First-principles data

Al(CH3CH(CH2)CH3)(dmap) adsorbed on Al/Cu-terminated θ-CuAl2(101), dmap: 1-dimethylamino-2-propoxide | rev-vdW-DF2 | C-O bond length within the adsorbate: 1.45 Å | Al-N bond length within the adsorbate: 2.10 Å | longest C-N bond length within the adsorbate: 1.49 Å